monoclinic Ba2Cu(AsO4)2 (C2/m, monoclinic); r2SCAN, with HSE06's ε∞; wavenumber of the highest vibrational mode at the Brillouin zone center with TO–LO splitting: 908 cm^-1; static birefringence: 0.275
rhombohedral Ba3Ru2O9 (R-3c, rhombohedral); HSE; calculated band gap: 1.04 eV
triclinic Sr4ZrN4 (P-1, triclinic); AMSET without the carriers' screening of phonons (r2SCAN's bands fitted to HSE06's, with spin-orbit coupling); hole mobility at 600 K (AMSET): 1 cm2/V·s; maximum p-type power factor at 600 K from AMSET: 1.8 μW/(cm K²); AMSET-predicted Seebeck coefficient α at n_h = 10¹⁹ cm⁻³ and T = 600 K: 471 μV/K; figure of merit zT at 600 K and optimal hole doping, using an assumed value of κ_l: 0.11; hole drift mobility along the second-best axis at T = 600 K from AMSET: 2 cm2/V·s; inverse hole lifetime due to polar phonons in the impurity-free crystal at 600 K: 436.0 per ps
cubic LiMgPdSn (F-43m, cubic); the bands' velocities (r2SCAN, with PBEsol's spin-orbit correction); plasma energy ħω_p (r2SCAN): 6.45 eV
hexagonal CaO (P6_3/mmc, hexagonal); the Bethe-Salpeter equation for an X-ray absorption spectrum (on r2SCAN's bands); BSE absorption cross-section at the first O K-edge peak: 2.09 Mb
tetragonal Li2MgGeS4 (I-4, tetragonal); Boltzmann equation in the hybrid HSE06; wave-like tunneling fraction of κ_L at 300 K from the Boltzmann transport equation with HSE06: 1.00 %; κ_L,max/κ_L,min at 300 K (HSE06, BTE): 1.25; lowest directional lattice thermal conductivity at 300 K from the Boltzmann transport equation with HSE06: 9.91 W/mK; mean relative phonon linewidth at 300 K (BTE, HSE06): 1.40 %; Tr(κ_ph)/3 at 300 K at the HSE06 level: 10.7 W/mK
Sn3WO6 (P1); r²SCAN; shear modulus G: 25 GPa; tensile modulus: 63 GPa
monoclinic Zr6Mn7 (C2/m, monoclinic); r2SCAN+rVV10; mean atomic volume: 17.6 Å³ per atom
cubic Sc2Ti2O7 (Fd-3m, cubic); HSE; calculated direct band gap: 3.98 eV
tetragonal ZnAlBS4 (I-4, tetragonal); r²SCAN; max. principal κ_L (300 K, BTE, r2SCAN): 16.46 W/mK
Ag2Ga2TeSe3 (C2), temperature: 600, bands: hse06, carriers: holes, doping: 19; perturbation theory (r2SCAN); ε_∞ (AMSET input): 8.3
orthorhombic Sc3GaO6 (Cmc2_1, orthorhombic); Boltzmann equation in r2SCAN; off-diagonal fraction κ_OD/κ_L at 300 K (BTE, r2SCAN): 15.32 %; anisotropy factor κ_lat(max)/κ_lat(min) at T = 300 K from the BTE with the r2SCAN meta-GGA: 1.71; lattice thermal conductivity along the least conductive direction at 300 K (r2SCAN): 3.27 W/mK; mean phonon Γ/ω at 300 K (r2SCAN BTE): 2.36 %; average κ_L at 300 K (BTE, r2SCAN): 4.47 W/mK